Simulation summary

Crystal  Space group  System  Theory  Remark  Result
KCdSbCl6  P312  neutral antimony interstitial, supercell size: 27 atoms, reference: pure elements  DFT-PBEsol  -  formation enthalpy 2.05 eV
PtPd3P  C2/m  -  r2SCAN+SOC  -  D(E) averaged from about 0.2 eV below to about 0.2 eV above E_F 0.417 states/eV per atom
TiTaRuCo  Pmmm  Pd substituting for Co, 1 in 8  DFT (r2SCAN)  -  substitution energy 0.43 eV
PtB  -  (100) film, about 8 Å thick, with Co for the outermost Pt  hybrid DFT (HSE06)  doubtful  vacuum work function 4.79 eV
V2FeGa  Ama2  neutral vanadium-on-gallium antisite, supercell size: 32 atoms, reference: pure elements  MACE-MPA-0 (machine-learned potential)  -  formation enthalpy 0.72 eV
ordered Sn0.125Ge0.875  Pm  neutral missing tin atom (site 1 of 2), Ge-rich limit, 32-atom supercell  DFT-PBEsol  -  formation enthalpy 2.32 eV
ThAsS(100) surface  P4/nmm  6.0 Å thick film  hybrid DFT (HSE06)  doubtful: it includes the strain energy of another functional's geometry  surface energy 1.07 J m-2
Pb2SnS2Te  P3m1  neutral sulfur interstitial, 36-atom supercell  hybrid DFT (HSE06)  -  calculated widest DOS gap near the Fermi level E_F 1.026 eV; calculated gap between the highest occupied and lowest unoccupied levels 1.026 eV